| compound | symmetry | system | theory | remark | result |
|---|---|---|---|---|---|
| monoclinic HfO2 | P21/c | Nb on Hf's site next to interstitial O, in its lowest form at each charge | DFT-r2SCAN | the supercell may bias an open shell's anisotropy; not checked against measurements | algebraically smallest eigenvalue of Pij, the elastic dipole tensor, in the -2 charge state with EF at the valence-band edge (positive if the crystal expands) -1.6 eV; intermediate principal component of the defect elastic dipole in charge state -2, Fermi energy at the valence-band maximum, positive for a defect that expands the host 2.0 eV; P_max(q = -2, EF = E_VBM), largest eigenvalue of the elastic dipole tensor (positive = expansion) 9.2 eV |
| wurtzite gallium(III) nitride | P63mc | O incorporated on the N sublattice complexed with Cd incorporated on the Ga sublattice, minimum-energy configuration at every charge state | DFT-r2SCAN | not checked against measurements | P_min (q = 0), lowest principal value of the elastic dipole tensor Pij (P > 0 for expansion) 9.5 eV; intermediate eigenvalue of the elastic dipole tensor in charge state 0 (positive for lattice expansion) 9.9 eV; largest principal value of the elastic dipole tensor in charge state 0 (positive for lattice expansion) 10.2 eV |